Calculated properties

| Compound | Symmetry | Case | Functional | Remark | Result |
|---|---|---|---|---|---|
| zinc-blende GeSi | F-43m | interstitial Fe, ordered model, charge +1, 3 unpaired electrons, no free-carrier scattering | r2SCAN + T-matrix and Boltzmann transport | this method missed its lab check on dopants that give free carriers; leaves out scattering by the defect's spin or reorientation; rough, as its electronic state depends on the k-points; the real, disordered material conducts heat much less well | lattice thermal conductivity (LTC) with 1 × 10^17 defects/cm^3 at T = 300 K 127 W/mK; κ_L at 300 K with 1 × 10¹⁸ defects/cm³ 124 W/mK; phonon thermal conductivity at 300 K and a defect density of 1 × 10¹⁹ cm⁻³ 102 W/mK; lattice thermal conductivity at 300 K for a defect concentration of 1 × 10²⁰ cm⁻³ 55.3 W/mK; κ_ph (T = 300 K, n_def = 1 × 10²¹ cm⁻³) 21.8 W/mK |
| monoclinic HfO2 | P21/c | As on O's site, threefold O site, charge +1, As relaxed off the site, like an interstitial beside a vacancy, no free-carrier scattering, 1e20 defects/cm³, averaged over directions | PBEsol (partly with r2SCAN force constants) + T-matrix and Boltzmann transport | the same calculation in r2SCAN missed its lab check on dopants that give free carriers; the defect's scattering is probably a little low; the host's anharmonic force constants fit less well than usual | κ_L (300 K, defect IFC perturbation only) 9.25 W/mK |
| 3C-SiC | F-43m | copper substitutional on silicon (CuSi), 1 × 10^20 defects per cm^3, each with charge -1 and 2 unpaired electrons, no phonon scattering by free carriers | r2SCAN + T-matrix and Boltzmann transport | this method missed its lab check on dopants that give free carriers; the defect's scattering is probably a little low; leaves out scattering by the defect's spin or reorientation; may not be converged in the phonon mesh; rough, as its electronic state depends on the k-points; sensitive to a small gap between the defect's levels | lattice thermal conductivity at 300 K with a boundary scattering length of 20 nm 27.5 W/mK; lattice thermal conductivity at 300 K with a boundary scattering length of 100 nm 53.9 W/mK; lattice thermal conductivity at 300 K with a boundary scattering length of 1000 nm 75.5 W/mK |
| AlN | - | gold interstitial (Au_{i}), +1 charge state, excluding phonon scattering by free carriers, isotropic average | PBEsol (partly with r2SCAN force constants) + T-matrix and Boltzmann transport | the same calculation in r2SCAN missed its lab check on dopants that give free carriers; the defect's scattering is probably a little low; rough, as it's largely extrapolated to long waves; rough, as an atom is too loosely held to be harmonic | κ_ph (T = 300 K, n_def = 1 × 10²¹ cm⁻³) 14.6 W/mK |
| monoclinic ZrO2 | P21/c | Si on Zr's site, neutral, Si relaxed off the site, 1e20 defects/cm³, averaged over directions | HSE06 (partly with r2SCAN force constants) + T-matrix and Boltzmann transport | the same calculation in r2SCAN missed its lab check; the host's anharmonic force constants fit less well than usual | lattice thermal conductivity at 300 K with a boundary scattering length of 20 nm 4.30 W/mK; lattice thermal conductivity at 300 K with a boundary scattering length of 100 nm 5.98 W/mK; lattice thermal conductivity at 300 K with a boundary scattering length of 1000 nm 7.76 W/mK |
| ZnInGaO4 | R3m | Fe on In's site, ordered model, charge +1, 4 unpaired electrons, no free-carrier scattering, 1e20 defects/cm³ | PBEsol (partly with r2SCAN force constants) + T-matrix and Boltzmann transport | the same calculation in r2SCAN missed its lab check on dopants that give free carriers; the defect's scattering is probably a little low; leaves out scattering by the defect's spin or reorientation; the change in the bonds probably reaches beyond the atoms calculated; the real, disordered material conducts heat much less well | in-plane (⊥ c) lattice thermal conductivity at 300 K 19.1 W/mK; lattice thermal conductivity along the c axis at 300 K 13.5 W/mK |
| alpha-Al2O3 | R-3c | carbon interstitial (C_{i}), -2 charge state, excluding phonon scattering by free carriers, isotropic average | PBEsol (partly with r2SCAN force constants) + T-matrix and Boltzmann transport | the same calculation in r2SCAN missed its lab check on dopants that give free carriers; the defect's scattering is probably a little low | lattice thermal conductivity (LTC) with 1 × 10^17 defects/cm^3 at T = 300 K 36.4 W/mK; κ_L at 300 K with 1 × 10¹⁸ defects/cm³ 36.3 W/mK; phonon thermal conductivity at 300 K and a defect density of 1 × 10¹⁹ cm⁻³ 34.6 W/mK; lattice thermal conductivity at 300 K for a defect concentration of 1 × 10²⁰ cm⁻³ 25.6 W/mK; κ_ph (T = 300 K, n_def = 1 × 10²¹ cm⁻³) 11.8 W/mK |
| InP | - | nickel interstitial (Ni_{i}), defect charge +1, spin moment 1 μ_B, phonon-electron scattering not included | HSE06 (partly with r2SCAN force constants) + T-matrix and Boltzmann transport | the same calculation in r2SCAN missed its lab check on dopants that give free carriers; the defect's scattering is probably a little low; leaves out scattering by the defect's spin or reorientation; from a small supercell, whose images affect the defect strongly | lattice thermal conductivity (LTC) with 1 × 10^17 defects/cm^3 at T = 300 K 71.2 W/mK; κ_L at 300 K with 1 × 10¹⁸ defects/cm³ 67.5 W/mK; phonon thermal conductivity at 300 K and a defect density of 1 × 10¹⁹ cm⁻³ 51.0 W/mK; lattice thermal conductivity at 300 K for a defect concentration of 1 × 10²⁰ cm⁻³ 26.4 W/mK; κ_ph (T = 300 K, n_def = 1 × 10²¹ cm⁻³) 12.3 W/mK |
| MgO | Fm-3m | Re on Mg's site, charge +2, 3 unpaired electrons, no free-carrier scattering, 1e20 defects/cm³ | r2SCAN + T-matrix and Boltzmann transport | this method missed its lab check on dopants that give free carriers; the defect's scattering is probably a little low; leaves out scattering by the defect's spin or reorientation | κ_L (300 K, defect IFC perturbation only) 48.2 W/mK |
| beta-Ga2O3 | C2/m | arsenic interstitial (As_{i}), +5 charge state, 1 × 10²⁰ defects per cm³, excluding scattering by free carriers, isotropic average | PBEsol (partly with r2SCAN force constants) + T-matrix and Boltzmann transport | the same calculation in r2SCAN missed its lab check on dopants that give free carriers; the defect's scattering is probably a little low | lattice thermal conductivity at 300 K with a boundary scattering length of 20 nm 3.80 W/mK; lattice thermal conductivity at 300 K with a boundary scattering length of 100 nm 5.44 W/mK; lattice thermal conductivity at 300 K with a boundary scattering length of 1000 nm 8.13 W/mK |
| InN | - | vanadium substitutional on indium, +2 charge state, 1 × 10²⁰ defects per cm³, excluding scattering by free carriers, isotropic average | PBEsol (partly with r2SCAN force constants) + T-matrix and Boltzmann transport | the same calculation in r2SCAN missed its lab check on dopants that give free carriers; the defect's scattering is probably a little low; the change in the bonds probably reaches beyond the atoms calculated; from a small supercell, whose images affect the defect strongly; the host's gap nearly or wholly closes in this functional | lattice thermal conductivity at 300 K with a boundary scattering length of 20 nm 8.83 W/mK; lattice thermal conductivity at 300 K with a boundary scattering length of 100 nm 18.3 W/mK; lattice thermal conductivity at 300 K with a boundary scattering length of 1000 nm 34.5 W/mK |
| bixbyite In2O3 | Ia-3 | Er on In's site, C2-symmetric In site, charge +2, no free-carrier scattering, 1e20 defects/cm³ | PBEsol (partly with r2SCAN force constants) + T-matrix and Boltzmann transport | the same calculation in r2SCAN missed its lab check on dopants that give free carriers | lattice thermal conductivity κ_L at 300 K in the mass-only approximation for defect scattering 12.4 W/mK |
| zinc blende BAs | - | phosphorus interstitial (P_{i}), charge state +1, free-carrier scattering neglected, defect concentration 1 × 10²⁰ cm⁻³ | r2SCAN + T-matrix and Boltzmann transport | this method missed its lab check on dopants that give free carriers | lattice thermal conductivity at 300 K with a boundary scattering length of 20 nm 16.3 W/mK; lattice thermal conductivity at 300 K with a boundary scattering length of 100 nm 36.0 W/mK; lattice thermal conductivity at 300 K with a boundary scattering length of 1000 nm 55.4 W/mK |
| ZnSe | - | iron interstitial (Fe_{i}), charge state +1, 3 unpaired electrons, free-carrier scattering neglected | r2SCAN + T-matrix and Boltzmann transport | this method missed its lab check on dopants that give free carriers; the defect's scattering is probably a little low; leaves out scattering by the defect's spin or reorientation | lattice thermal conductivity (LTC) with 1 × 10^17 defects/cm^3 at T = 300 K 18.2 W/mK; κ_L at 300 K with 1 × 10¹⁸ defects/cm³ 18.1 W/mK; phonon thermal conductivity at 300 K and a defect density of 1 × 10¹⁹ cm⁻³ 17.3 W/mK; lattice thermal conductivity at 300 K for a defect concentration of 1 × 10²⁰ cm⁻³ 13.4 W/mK; κ_ph (T = 300 K, n_def = 1 × 10²¹ cm⁻³) 6.54 W/mK |
| diamond cubic Si | Fd-3m | K on Si's site, neutral, 1 unpaired electron, K relaxed off the site | r2SCAN + T-matrix and Boltzmann transport | this method missed its lab check; leaves out scattering by the defect's spin or reorientation; rough, as it's largely extrapolated to long waves; rough, as an atom is too loosely held to be harmonic | κ_ph (T = 300 K, n_def = 1 × 10²¹ cm⁻³) 17.2 W/mK |